Calculated properties

PtCuSn2 in P-3m1, (11-20) surface, 4.1 Å film by GGA-PBEsol -> E_vac − E_F 4.3 eV
HfZrC2 in R-3m, (10-10) surface, 3.8 Å film by GGA-PBE -> average nearest-neighbor distance 2.173 Å, extent of the slab's atomic coordinates along the surface normal 2.326 Å, shortest interatomic distance d_min 2.146 Å
BiSb3S2Te4, sheet by GGA-PBE -> VBM depth below vacuum 5.2 eV
Y4Pt4SnGe3 in P-43m by MACE-MPA-0 (machine-learned potential) -> atomic volume 23 Å3/atom
beta-NaS by LDA -> calculated widest gap in the density of states around E_F 1.009 eV, calculated E_gap (HOMO-LUMO) 1.009 eV
1T-PtSe2 in P-3m1, sheet, 2 layers by GGA-PBE -> VBM depth below vacuum 4.8 eV
CuPt-ordered GaAlAs2(11-20) slab in R3m, 8.0 Å thick film by GGA-PBEsol -> surface energy σ 0.7 J m-2
Ag3AsS3 in R3c, Si substituting for As, 1 in 4 by PET-OMat-S (machine-learned potential) -> energy of substitution 0.0 eV